Simulation summary

At the r²SCAN-D4//ωB97X-D3(BJ) level, an intermediate of the gas-phase oxidative addition RhCp + H2 → RhH2Cp (on the triplet surface, with both reactant-side and product-side bonds) (remark: not checked against measurements) shows an enthalpy at 298 K relative to the separated reactants of -97.3 kJ/mol.

According to r²SCAN-D4//ωB97X-D3(BJ), a ligand-transfer intermediate in the gas-phase reaction MoBr$_{4}$ + Al(CH$_{3}$)$_{2}$Cl → MoBr$_{3}$Cl + Al(CH$_{3}$)$_{2}$Br (on the triplet surface, with both reactant-side and product-side bonds) (remark: not checked against measurements) has an enthalpy at 298 K relative to the separated reactants of -65.0 kJ/mol.

According to r²SCAN-D4//ωB97X-D3(BJ), the reactant complex of the gas-phase oxidative addition Co(CO)2(NO) + HCl → CoHCl(CO)2(NO) (singlet) (remark: not checked against measurements; spin-contaminated) has an enthalpy at 298 K relative to the separated reactants of 31.0 kJ/mol.

According to PBE0-D3(BJ)//ωB97X-D3(BJ), the pre-reaction complex of the gas-phase ligand exchange RhCl(PF3)2 + SiH3N(CH3)2 → Rh(N(CH3)2)(PF3)2 + SiH3Cl (singlet spin state) (remark: not checked against measurements) has an enthalpy at 298 K relative to the separated reactants of -118.5 kJ/mol.

At the PW6B95-D3(BJ)//ωB97X-D3(BJ) level, the reactant complex of the gas-phase ligand exchange Ti(N(CH3)2)4 + Al(CH3)3 → Ti(N(CH3)2)3(CH3) + Al(N(CH3)2)(CH3)2 (in the singlet electronic state) (remark: not checked against measurements) shows an enthalpy at 298 K relative to the separated reactants of -104.2 kJ/mol.

At the ωB97M-V//ωB97X-D3(BJ) level, the reactant-side complex on the gas-phase abstraction pathway from Ga(CH$_{3}$)$_{3}$ + H to Ga(CH$_{2}$)(CH$_{3}$)$_{2}$ + H$_{2}$ (multiplicity = 2) (remark: not checked against measurements) shows an enthalpy at 298 K relative to the separated reactants of -37.4 kJ/mol.

At the ωB97M-V//ωB97X-D3(BJ) level, the gas-phase complex formed between MoCl$_{5}$ and (CH$_{3}$)$_{3}$CNH$_{2}$ before protolysis releases HCl and leaves Mo((CH$_{3}$)$_{3}$CNH)Cl$_{4}$ (multiplicity = 2) (remark: not checked against measurements) shows an enthalpy at 298 K relative to the separated reactants of -114.1 kJ/mol.

According to r²SCAN-D4//ωB97X-D3(BJ), the pre-reaction complex of the gas-phase ligand exchange MoOF$_{4}$ + SiH(CH$_{3}$)$_{3}$ → MoH(O)F$_{3}$ + SiF(CH$_{3}$)$_{3}$ (in the singlet electronic state) (remark: not checked against measurements) has an enthalpy at 298 K relative to the separated reactants of -32.4 kJ/mol.

At the ωB97M-V//ωB97X-D3(BJ) level, an intermediate of the gas-phase silylation Ir(acac)(CO)2 + SiH2Cl2 → Ir(SiHCl2)(CO)2 + Hacac (singlet, whose only reacting bonds are the old Ir-O and the new Ir-Si; Hacac: acetylacetone (enol), acac: acetylacetonate) (remark: not checked against measurements) shows an enthalpy at 298 K relative to the separated reactants of -62.1 kJ/mol.

According to PW6B95-D3(BJ)//ωB97X-D3(BJ), the prereaction complex for Al(CH$_{3}$)$_{3}$(g) + Si(OCH$_{3}$)(OSiH$_{3}$)$_{3}$(g) → Al(CH$_{3}$O)(CH$_{3}$)$_{2}$(g) + Si(CH$_{3}$)(OSiH$_{3}$)$_{3}$(g) (singlet; second reactant: a molecular model of a methoxy group; surface modeled: silica) (remark: not checked against measurements) has an enthalpy at 298 K relative to the separated reactants of -82.2 kJ/mol.

At the PW6B95-D3(BJ)//ωB97X-D3(BJ) level, the product complex for the gas-phase ligand-exchange reaction MoF$_{5}$ + Si$_{2}$H$_{6}$ → MoHF$_{4}$ + SiH$_{3}$SiH$_{2}$F (multiplicity = 2) (remark: not checked against measurements) shows an enthalpy at 298 K relative to the separated reactants of -60.3 kJ/mol.

At the ωB97M-V//ωB97X-D3(BJ) level, the product complex for the gas-phase ligand-exchange reaction InCl$_{3}$ + Si$_{2}$H$_{6}$ → InHCl$_{2}$ + SiH$_{3}$SiH$_{2}$Cl (in the singlet electronic state) (remark: not checked against measurements) shows an enthalpy at 298 K relative to the separated reactants of -42.9 kJ/mol.